DFT results

With r²SCAN, we obtain for the point defect C_O in α-quartz SiO2 [P3_221] (net spin 1 μB at charge -1 and 0 μB at charge -2) (remark: such energies were too low in their lab check) an E_abs for electron photoemission to the conduction band from q = -2 (vertical) of 3.37 eV and a vertical emission energy for radiative capture of a hole by the defect in charge state -2 of 3.24 eV.

With optB88-vdW//rev-vdW-DF2, we obtain for the reaction Ru(acac)2(CO)2(g) + 3/2 SiH3Cl(g) → RuSi(s) + 4/5 CH2CCCCH2(g) + 1/2 SiHCl3(g) + 2 CH3CHO(g) + 4 CO(g) + 17/5 H2(g) (acac: acetylacetonate) (remark: this method missed its lab check, putting depositions too far uphill) a reaction energy (electronic) of 7.72 eV, a reaction Gibbs energy at 200 °C with all gaseous species at partial pressures of 1 bar of 0.97 eV, a reaction Gibbs energy at 300 °C with all gaseous species at partial pressures of 1 bar of -0.25 eV and a reaction Gibbs energy at 400 °C with all gaseous species at partial pressures of 1 bar of -1.46 eV.

With r2SCAN+rVV10, we obtain for a short-circuited capacitor of tetragonal P42/nmc ZrO2(100) with Si-terminated CoSi2(001) electrodes (8 cation planes thick, clamped to the polar phase's lattice, pseudocubic indices, fourfold axis in the plane along the polar phase's long axis, fluorite-type CoSi2 strained to fit the film, abrupt single-domain model) (remark: the same calculation in HSE06 missed its lab check; the film's middle turned polar) a ΦBn averaged over both interfaces of 1.55 eV and a hole barrier height averaged over both interfaces of 2.85 eV.

Calculations on the reaction 2 NiCp2(g) + Si2H6(g) → Ni2Si(s) + cyclo[CH(SiH3)CHCHCHCH](g) + 3 CpH(g) with CCSD(T) with measured sublimation enthalpies and rev-vdW-DF2's formation energy of the solid yield a reaction enthalpy at 298 K of -2.34 eV.

With r2SCAN ΔSCF, we obtain for an O atom (neighbours Zn at 2.00 Å (which has 4 O), Zn at 2.03 Å (4 O), Zn at 2.07 Å (4 O), In at 2.21 Å (6 O); 3.42 Å from the defect) at an O vacancy holding one H (charge +1; as H on metal; the missing O was bonded to 1 In and 3 Zn; nearest metals Zn at 1.9 Å, In at 1.9 Å, Zn at 2.1 Å, Zn at 2.6 Å and Zn at 3.3 Å) in amorphous In-Zn-O with In:Zn = 1:1 (remark: not checked against measurements; a learned potential made the glass; without the cell's charged background, about 0.2 eV higher per unit of positive charge) an O 1s core-level binding energy shift relative to the O average in the defect-free film of 0.21 eV.

With r²SCAN, we obtain for mode I cleavage on (111) in cubic TiN [Fm-3m] (cut between atomic planes 1.22 Å apart, with N outermost on one side and Ti on the other) (remark: r2SCAN probably overstates the clean faces' magnetism) a largest site magnetic moment with the two halves pulled rigidly apart by 1.4 Å of 0.57 μB, a largest site magnetic moment with the two halves pulled rigidly apart by 1.9 Å of 0.70 μB, a largest site magnetic moment with the two halves pulled rigidly apart by 2.6 Å of 0.61 μB, a largest site magnetic moment with the two halves pulled rigidly apart by 3.6 Å of 0.55 μB and a largest local moment μ_max in the unrelaxed, widely separated halves of 0.51 μB.

Calculations on a (11-20) slab in vacuum with 5 cation layers cleaved from bulk wurtzite AlN (space group P6_3mc) (bare) with one-shot HSE06 on r2SCAN+rVV10 orbitals and geometries (remark: not checked against measurements; the k-mesh can miss a band edge) yield an E_vac − E_VBM averaged over both surfaces of 6.45 eV, a depth of the conduction band minimum below the vacuum level, averaged over both faces of 2.48 eV and a theoretical band gap Eg (counting any surface states) of 4.0 eV.

Calculations on an O atom (bonded to 1 In, 2 Ga and 1 Zn; 3.75 Å from the defect) at interstitial H (charge -1; as a hydroxyl; nearest metals Ga at 2.2 Å, In at 2.6 Å, In at 2.6 Å, Zn at 2.9 Å and In at 3.4 Å) in a-InGaZnO4 cooled at a rate of 270 × 10¹² K/s with r²SCAN (remark: such values missed their lab check; a learned potential made the glass; it may ionize in a larger cell; metals trap two of the electrons, and in HSE06 such forms are almost never as stable as charge +1) yield a ¹⁷O quadrupolar coupling constant C_Q of -1.75 MHz and an EFG asymmetry parameter η of 0.09.